First-principles data

[GGA-PBEsol] Cu10Hg2Sb4S13 in I-42m, (001) plane strained biaxially by -1%: strain energy = 1.162 meV atom⁻¹, avg. in-plane stress (+ = tension) = -0.858 GPa
[PET-OMat-S (machine-learned potential)] Cu3TaSe3S in R3m: ΔEf = -0.55 eV atom⁻¹
[MACE-MPA-0 (machine-learned potential)] cadmium metastannate (CdSnO3) in R32, (11-20) plane strained biaxially by +1%: strain energy = 1.516 meV atom⁻¹, avg. in-plane stress (+ = tension) = 1.804 GPa
[PET-OMAD-S (machine-learned potential)] CdZnSSe in R3m, on the lattice of HgZnSSe: Hill-averaged shear modulus GH = 22.06 GPa, E_Hill = 58.77 GPa, c11 = 92.84 GPa, c12 = 42.42 GPa, c13 = 37.39 GPa, c33 = 104.9 GPa
[PET-MAD-S 1.6 (machine-learned potential)] HfNb2MoN4 in Cm, +0.75% uniaxial deformation along [001]: V/N = 10.7 Å³/atom
[GGA-PBE] Ba4SrZr5O15 in Cmmm, (001) plane strained biaxially by +2.25%: directionally averaged hole effective mass (harmonic mean) = 1.330 m₀, avg. in-plane stress (+ = tension) = 6.606 GPa
[PBE+D3(BJ)] HfReS2Se2 in P-6m2: unit cell dimension a = 3.424 Å, cell length c = 12.15 Å, crystal density = 7.900 g/cm3, mean distance to the closest neighbouring atom = 2.531 Å, shortest Se–neighbor distance in the first coordination shell = 2.635 Å, distance from selenium to the furthest atom in its first coordination sphere = 2.635 Å
[MEAM (force field)] MoPt2-type VNi2, (100) plane strained biaxially by -0.5% (remark: doubtful: it relaxed to a cell whose proportions differ from the given one's by over 8%): strain energy = 0.767 meV atom⁻¹, avg. in-plane stress (+ = tension) = -2.020 GPa
[LAK] Ba4PdO6 in R-3c, (10-10) plane strained biaxially by +0.8% (remark: doubtful): electron band mass = 2.46 m₀
[SCAN] HfTi2NbSi8 in Pm (remark: doubtful: it includes the strain energy of another functional's geometry): ΔEf = -0.48 eV atom⁻¹
[HSE06@PBE] cubic PbZrO3 in Pm-3m, at 8 GPa: calculated Eg = 3.50 eV
[HSE06@PBE] lithium hydroxide (LiOH) in P4/nmm, +2% (001) biaxial strain, out-of-plane dimension fixed: calculated minimum direct band gap = 5.994 eV
[r2SCAN meta-GGA] Hf3Ti3N4O6 in Cm, +2.4% biaxial strain in the (001) plane: distance from hafnium to the furthest atom in its first coordination sphere = 2.202 Å, strain component in the direction normal to (001) = -1.473 %
[MACE-MPA-0 (machine-learned potential)] TaNbP2 in Pc: ΔEf = -0.92 eV atom⁻¹
[r2SCAN meta-GGA] HfSiN2O in P21, in the unit cell of GeSiN2O (remark: doubtful): electron band mass = 2.12 m₀
[CHGNet 0.3.0 (machine-learned potential)] CuRh2Se4 in Fd-3m, +0.5% biaxial strain in the (110) plane: strain energy = 0.131 meV atom⁻¹, avg. in-plane stress (+ = tension) = 0.204 GPa
[optB88-vdW] AlRe3 in R-3m (remark: doubtful: it includes the strain energy of another functional's geometry): ΔEf = 0.09 eV atom⁻¹
[PET-OMat-S (machine-learned potential)] PbTiO3 in Pm-3m, on the lattice of PbHfO3: Hill-averaged shear modulus GH = 55.37 GPa, E_Hill = 138.2 GPa, c11 = 136.7 GPa, c12 = 68.49 GPa, c44 = 76.60 GPa, Poisson's ratio from the Hill-averaged bulk and shear moduli = 0.248; vs experiment: unstrained PbTiO3 (P4mm): Young's modulus = 81 GPa (298 K); unstrained PbTiO3 (cubic paraelectric, Pm-3m): C11 = 234 GPa (783 K), C44 = 62 GPa (783 K); unstrained PbTiO3 (perovskite, P4mm): Poisson's ratio = 0.2 (ceramic, approximate)
[PBE+D3(BJ)] HfZrGe2O8 in Pmm2, 4 GPa: distance from germanium to the furthest atom in its first coordination sphere = 1.925 Å, relative volume change = -2.544 %
[r2SCAN meta-GGA] SrSc2TiO6 in R32 (remark: doubtful: it includes the strain energy of another functional's geometry): ΔEf = -3.37 eV atom⁻¹
[GGA-PBE] PdAu in R-3m, +1% biaxial strain in the (0001) plane, other dimensions held: calculated Eg = 0.00 eV
[HSE06@PBE] NaAgIn2S4 in C2/m: calculated Eg = 1.96 eV
[MACE-MPA-0 (machine-learned potential)] palladium oxide (PdO) in Fm-3m: E − E(P42/mmc) = 458.6 meV atom⁻¹
[LAK] SrAlSn in P63/mmc, in the unit cell of SrGaSn: density of electronic states g(E) within roughly 0.4 eV on either side of the Fermi level = 0.228 states/eV per atom
[GW (G0W0 from PBEsol)] ordered In0.5Al0.5As in P3m1: calculated minimum direct band gap = 1.194 eV
[HSE06@PBE] Cd3ICl5, sheet: calculated minimum direct band gap = 4.718 eV
[DFT-LDA] Si5GeN8 in Pm: directionally averaged hole effective mass (harmonic mean) = 1.028 m₀
[PET-OMAD-S (machine-learned potential)] Ge2Sb2STe4 in Cm: frequency of the lowest Γ-point optical mode (negative values denote imaginary frequencies) = -141.1 cm-1
[PET-OMat-S (machine-learned potential)] PbSnSeTe in P4/mmm, +3.6% (001) biaxial strain, out-of-plane dimension fixed: strain energy = 25.89 meV atom⁻¹, avg. in-plane stress (+ = tension) = 3.259 GPa
[GGA-PBEsol] CoMn in Cmmm, at 6 GPa: density of electronic states g(E) within roughly 0.2 eV on either side of the Fermi level = 1.609 states/eV per atom, mean carrier speed at the Fermi energy = 2.559 10⁵ m/s, DOS spin polarization near EF = 2.38 %, highest spin moment of any atom = 1.587 μ_B
[GGA-PBE] bromargyrite (silver bromide): crystal density = 6.267 g/cm3, mean distance to the closest neighbouring atom = 2.919 Å, unit cell dimension a = 5.838 Å, ⟨dNN⟩ (Br site, 6-fold coordination) = 2.919 Å; vs experiment: density = 6473 kg/m³, or 6.473 g/cm³ (cubic, 293 K), a = 5.774 Å (fcc)
[GGA-PBEsol] BaB2ZrO6 in R-3, (0001) plane strained biaxially by +1% (remark: doubtful): directionally averaged hole effective mass (harmonic mean) = 2.519 m₀